Computed values

| Formula | Case | Method | Remark | Electron barrier (interface that the polarization points away from) [eV] | Electron barrier (interface that the polarization points toward) [eV] | Hole barrier (interface that the polarization points away from) [eV] | Hole barrier (interface that the polarization points toward) [eV] |
|---|---|---|---|---|---|---|---|
| shorted parallel-plate capacitor made of (0001)-oriented WZ Al$_{0.67}$Sc$_{0.33}$N and (111)-oriented, nitrogen-terminated TiN electrodes | 8 cation planes in the film, cation-ordered with zigzag chains of the minority species, lattice mismatch taken up by straining the rock-salt TiN, sharp-interface monodomain model | PBEsol with a finer k-mesh on r2SCAN+rVV10 geometries | the same calculation in HSE06 missed its lab check; the electrode is strained by up to 5.6% | 2.11 | 2.13 | 0.69 | 0.66 |